compound	symmetry	theory	remark	energy of formation [eV/atom]	measured
tetragonal PZO (PbZrO3)	No. 99	revPBE	doubtful: it includes the strain energy of another functional's geometry	-2.3	-
hexagonal SrAu5	No. 191	DFT (PBEsol)	-	-0.4	-
orthorhombic MnFePt2	No. 47	r2SCAN meta-GGA	doubtful: it includes the strain energy of another functional's geometry	-0.5	-
MgCd2ZnO4	P3m1	DFT (PBE)	doubtful: it includes the strain energy of another functional's geometry	-1.5	-
monoclinic Sc4O3Se3	No. 10	SevenNet-0 (machine-learned potential)	-	-2.3	-
SnGeSi2O8	Cmm2	r2SCAN meta-GGA	doubtful: it includes the strain energy of another functional's geometry	-2.3	-
tetragonal ordered Mg0.2Cd0.8Te	No. 119	DFT (PBEsol)	-	-0.5	-
trigonal ZrSi7C4Ge4	No. 156	PET-MAD-S 1.6 (machine-learned potential)	doubtful: it includes the strain energy of another functional's geometry	0.2	-
Ca2WVO6	P21/c	PBE+U	-	-2.8	-
monoclinic Zr2TaCo3	No. 8	DFT-LDA	doubtful: it includes the strain energy of another functional's geometry	-0.2	-
MoNbCN	Pm	DFT (PBEsol)	-	-0.6	-
cubic Zr3Sc	No. 221	r2SCAN meta-GGA	-	0.0	-
rhombohedral ordered ScTe0.5Se0.5	No. 166	DFT (PBEsol)	-	-1.4	-
rhombohedral copper gallium telluride (CuGaTe2)	No. 160	DFT (PBE)	-	-0.2	CuGaTe2 (I-42d): formation enthalpy = -168.2 kJ/mol
tetragonal Y2Co2O3S3	No. 115	DFT (PBEsol)	-	-1.5	-
tetragonal Ce2BiAlO6	No. 123	MACE-MPA-0 (machine-learned potential)	-	-2.4	-
orthorhombic Pb2NbTiO6	No. 25	DFT-LDA	-	-2.5	-
monoclinic Lu2TaPO8	No. 8	DFT (PBEsol)	doubtful: it includes the strain energy of another functional's geometry	-3.0	-
L11 PtAg	-	TPSS	-	-0.1	-
RuNb2WC4	Pmm2	DFT (PBEsol)	-	-0.1	-
monoclinic Zr2Ti2Si3Ge	No. 6	DFT (PBE)	-	-0.8	-
monoclinic YScAl2O6	No. 14	DFT (PBE)	-	-3.1	-
hexagonal Ta2Fe3Ga	No. 194	PET-OMat-S (machine-learned potential)	-	-0.3	-
TiSi2C3	P3m1	PET-OMAD-S (machine-learned potential)	doubtful: it includes the strain energy of another functional's geometry	0.4	-
orthorhombic Mn3NiSi2	No. 26	DFT (PBE)	-	-0.3	-
orthorhombic ZrSnSe4	No. 74	DFT (PBE)	-	-0.8	-
rhombohedral Fe3Pt	No. 166	MACE-MPA-0 (machine-learned potential)	-	0.0	-
tetragonal WCrO6	No. 123	DFT (PBEsol)	-	-1.7	-
RbHf2PCl6	P4/mmm	DFT-LDA	doubtful: it includes the strain energy of another functional's geometry	-1.1	-
monoclinic ordered TiSi0.25Ge0.75	No. 8	MACE-MPA-0 (machine-learned potential)	-	-0.5	-
orthorhombic Ge2N2O	No. 36	RPBE	-	-0.3	-
rhombohedral NaBiHf2O6	No. 146	r2SCAN+rVV10	doubtful: it includes the strain energy of another functional's geometry	-3.0	-